DFT results

formula & space group & functional & enthalpy of mixing ΔH_mix from the P-3m1 end members CsKZn2Sb2 and CsKZn2P2 [meV/atom] \\
\hline
CsKZn2SbP & C2/m, no. 12 & PBEsol & 19.80 \\